{"compound": "FeSi₂Zr₂", "space_group": "P4/mbm", "system": "(100) surface plane, d_slab = 6.1 Å", "method": "PBEsol+DMFT", "largest persistent d-electron local moment in the paramagnet [Bohr magnetons]": 0.271, "largest instantaneous d-shell moment m_inst [Bohr magnetons]": 1.742, "quasiparticle mass renormalisation": 1.142}